Calculated properties

crystal, symmetry, theory, net magnetization [Bohr magnetons per atom]
Ga2S3, "Cmc2_1, no. 36", DFT-r2SCAN, 0.00
Mg3WO5, "C2/m, no. 12", r²SCAN+U, 0.00
Sc4Se3S2, R-3m, r²SCAN+rVV10, 0.00
filled skutterudite LaFe4P12, -, DFT-r2SCAN, 0.00
MnV3Cl8, "P-3m1, no. 164", r²SCAN+U+rVV10, 0.00
Ga2AlN3, "Imm2, no. 44", DFT-HSE06, 0.00
NaCl-type InSe, -, DFT-r2SCAN, 0.00
SiTe, "P-3m1, no. 164", r²SCAN+D4, 0.00
BiZn(OH)Te2·5H2O, "Cm, no. 8", optB86b-vdW, 0.00
Cs3H2I, "P-3m1, no. 164", r²SCAN+rVV10, 0.00
BaOsIrB2, "Cccm, no. 66", DFT-r2SCAN, 0.00
LiBa2Mg2Ga5N8, "Pm, no. 6", DFT-r2SCAN, 0.00
KAuS, "C2/m, no. 12", r²SCAN+rVV10, 0.00
SrRh2B2, "Fddd, no. 70", DFT-r2SCAN, 0.00
BPO3, "R3, no. 146", DFT-r2SCAN, 0.00
InSb2, "P-3m1, no. 164", DFT-r2SCAN, 0.00
TaNb5Sn2, "P4_2/mcm, no. 132", DFT-r2SCAN, 0.00
TiMn20Si7, "R-3, no. 148", DFT-r2SCAN, 0.14
Pb4Sn2NbAsO13, "C2, no. 5", r²SCANh, 0.00
LuPtN, "F-43m, no. 216", r²SCAN+rVV10, 0.00
MgGaAlSiN4, I-4, DFT-r2SCAN, 0.00
WRe3C2, "P3m1, no. 156", DFT-r2SCAN, 0.00
Pd5Au2O8, "P2_1/c, no. 14", DFT-PBEsol, 0.00
LiThSb2, P4/nmm, optB86b-vdW, 0.00